compound & symmetry & functional & modulus of rigidity (G) [GPa] & tensile modulus [GPa] & measured \\
\hline
Ba3PtZrSe2S4 & Cc & r2SCAN & 22 & 58 & - \\
magnesium fluoride & Pnma & r²SCAN+rVV10 & 33 & 80 & MgF2 (P42/mnm): shear modulus 54.7 GPa, Young's modulus 115 GPa \\
Ba21OSe6S8F12 & Cm & r2SCAN & 23 & 59 & - \\
NbNF & P4/mmm & r²SCAN+rVV10 & 124 & 318 & - \\
NaBi4S7 & P-3m1 & r²SCAN+rVV10 & 18 & 46 & - \\
Ag7Po6 & Pmm2 & r2SCAN & 9 & 25 & - \\
SnGeClF3 & P213 & r²SCAN+rVV10 & 11 & 30 & - \\
HfTa3Si2 & Cmmm & r2SCAN & 127 & 316 & - \\
BaLaPtSi3 & Cmme & r2SCAN & 52 & 129 & - \\
BaZr4Tc3Bi & P4/nmm & r2SCAN & 37 & 92 & - \\
Li3LaGdNb19O32 & P1 & r2SCAN & 53 & 137 & - \\
Tl4In3AlS8 & P63/mmc & r²SCAN+rVV10 & 29 & 74 & - \\
chalcopyrite magnesium germanium arsenide & - & r²SCAN+rVV10 & 29 & 75 & - \\
KNaAg2Zn2Si2O8 & P1 & r2SCAN & 30 & 82 & - \\
Li2Ta5Ru3Ir3Al2Sn3 & C2 & r2SCAN & 98 & 252 & - \\
CaAs2O6 & P-31m & r²SCAN+rVV10 & 75 & 190 & - \\
FeAuB & Cmcm & r2SCAN & 63 & 170 & - \\
V6CN & P-1 & r2SCAN & 97 & 256 & - \\
SrYMgTaO6 & P2_1 & r2SCAN & 85 & 215 & - \\
NiB2 & Pmmn & LDA & 75 & 205 & - \\
K2Sc6Se6S3 & P6_3/mcm & r2SCAN & 29 & 71 & - \\
Nb3Au & P4/nmm & r2SCAN & 36 & 101 & - \\
L12 NiAu3 & Pm-3m & r2SCAN & 20 & 57 & - \\
ThPt63 & Fm-3m & r2SCAN & 56 & 157 & - \\